Computed values

Calculations on CsLaSTe (space group R3m, rhombohedral) with GGA-PBEsol yield a volume of 36.1 Å³/atom.
With r²SCAN, we obtain for platinum dinitride (PtN₂) (space group Pa3̄, cubic) a calculated band gap of 1.66 eV.
With PBEsol+SOC, we obtain for NiCu₅ (space group P2/m, monoclinic) a calculated band gap of 0.00 eV.
With r²SCAN+rVV10, we obtain for CdTi (space group P6̄m2, hexagonal) (lattice parameters set to MgTi values) a density of states within about 0.2 eV of the Fermi level of 0.694 states/eV per atom.
Calculations on YNi₂GeAs (space group I4mm, tetragonal) with vdW-DF3-opt1 yield a volume of 15.7 Å³/atom.
With r²SCAN, we obtain for HHgOF (space group Pnma) (remark: doubtful: two programs disagree under PBEsol) a lowest optical phonon at the zone centre (negative if imaginary) of -88.45 cm⁻¹.
With WC, we obtain for K₃NbSeTe₃ (space group R3m, rhombohedral) (remark: doubtful: it includes the strain energy of another functional's geometry) an energy of formation of -0.80 eV/atom.
Calculations on Al₃Se₂S₂ (space group C2/m, monoclinic) with LDA yield a density of states within about 0.4 eV of the Fermi level of 0.200 states/eV per atom.